Compound, Space group, System, Method, Remark, Result
LaNiBi, "F-43m, #216", -, DFT-HSE06, -, calculated maximum gap around the Fermi energy 0.565 eV; calculated HOMO-LUMO gap 0.565 eV
Ru7Co3, P-6m2, "Mn substituting for Co (site 1 of 2), 11.1% Mn", GAM, -, density of states N(E) averaged over approximately EF ± 0.4 eV 1.007 states/eV per atom; spin polarization near the Fermi level -10.39 %; total spin moment ms of the cell 14.35 μB; maximum site-projected spin moment 3.064 μB
4Hb-TaSe2, P63/mmc, "Bi substituting for Ta (site 1 of 2), 1 in 16", BEEF-vdW, "doubtful: the cells may differ in a second way, such as a distortion that only some of them made, so their differences needn't come from the stated change", energy of substitution 3.1 eV
HfTaFe4, "F-43m, #216", "zinc replacing iron (Zn(Fe)), 1 in 16", DFT-r2SCAN, -, density of states N(E) averaged over approximately EF ± 0.4 eV 0.661 states/eV per atom; spin polarization near the Fermi level 0.31 %; maximum site-projected spin moment 2.349 μB
VPd2Cu, "Cmmm, #65", -, PBEsol+DMFT, -, largest paramagnetic-state d-shell local moment at long times 0.836 μB; largest unscreened (instantaneous) d-shell local moment 2.135 μB; quasiparticle mass renormalisation 1.543
Li7TaO6, "R3, #146", "silicon replacing lithium (Si(Li)) (site 3 of 3), 3.57% Si", DD-r²SCANH, "doubtful: differences from other cells or methods may come from unequal k-meshes, smearings or other settings", maximum site-projected spin moment 0.405 μB
Ba2AuSn3, Fmmm, "Al substituting for Sn (site 1 of 2), 1 in 12", r²SCAN+SOC, doubtful: it includes the strain energy of another functional's geometry, energy of substitution 0.3 eV
In4P3Sb, "Pmm2, #25", "silicon replacing indium (Si(In)) (next to 2 P and 2 Sb), 1 in 16", MS1, -, calculated maximum gap around the Fermi energy 0.241 eV; calculated HOMO-LUMO gap 0.000 eV